interstitial H near the SiO2/Si(001) interface under 1.5% biaxial compressive strain, 1.4 Å into the amorphous SiO2 from interface 1, bonded to 1 Si at charge +1, bonded to 1 O at charge -1
functional: HSE06
remark: one site in one model; its rebonding leaves an atom further out short of a bond; the H stays a proton, with its electrons on the stack's own atoms
net spin moment of the cell at charge -1: 0.00 Bohr magnetons
H–O bond length, the shortest bond of the H atom, in charge state -1: 0.959 Å
intrinsic atomic orbital charge, H atom, q = -1: 0.38 e